Simulation summary

r2SCAN+SOC gives KLa2NbO6 (space group C2/m) (-1% (001) biaxial strain) a computed smallest direct gap of 4.247 eV. DFT-HSE06 predicts that Rb2LiScF6 (space group Fm-3m) (lattice fixed to that of Rb2LiGaF6) has a computed smallest direct gap of 9.443 eV. DFT-HSE06 gives LaInO3 (space group P6_3/mmc) (+2.4% (0001) biaxial strain) a computed smallest direct gap of 3.946 eV, a strain energy of 9.559 meV per atom and an average in-plane stress (σ_xx + σ_yy)/2 (tensile > 0) of 4.147 GPa. evGW0@r2SCAN predicts that Ba2AuAs (space group Fm-3m) has a computed smallest direct gap of 1.279 eV. DFT-PBEsol predicts that CsVOBrCl3 (space group P1) (-2% (100) biaxial strain) has a computed smallest direct gap of 0.838 eV. DFT-PBEsol predicts that KCsMg2As2 (space group P4mm) has a computed smallest direct gap of 1.157 eV. evGW0@r2SCAN predicts that Sr2ZrO4 (space group Pbam) has a computed smallest direct gap of 5.468 eV. DFT-PBEsol predicts that Zn4TaPN6 (space group Cm) (lattice fixed to that of Zn4AsPN6) has a computed smallest direct gap of 2.637 eV. DFT (LDA) gives BaAg2TiF8 (space group P2/m) a computed smallest direct gap of 1.725 eV. DSH gives NbVO5 (space group Pmn2_1) (+2.4% (001) biaxial strain, out-of-plane dimension fixed) a computed smallest direct gap of 4.779 eV. DFT-r2SCAN predicts that Cd2Al2O5 (space group R3m) has a computed smallest direct gap of 1.004 eV. r2SCAN+D3(BJ)-ATM predicts that Na2HgSiS3Se (space group Cm) has a computed smallest direct gap of 2.043 eV. DFT-HSE06 predicts that Y2Se3 (space group C2/m) (-1.5% (001) biaxial strain) has a computed smallest direct gap of 2.561 eV, a strain energy of 3.792 meV per atom and an average in-plane stress (σ_xx + σ_yy)/2 (tensile > 0) of -1.434 GPa. DFT-HSE06 predicts that AgGaSe2 (space group P-4m2) has a computed smallest direct gap of 0.937 eV. Measurements on AgGaSe2 (I-42d) find a band gap of 1.8 eV. B3LYP gives Al2CS (space group P-4m2) a computed smallest direct gap of 2.877 eV. DFT-PBEsol gives Sr2LuPO6 (space group Fm-3m) (relaxed from Fm-3m) a computed smallest direct gap of 4.933 eV.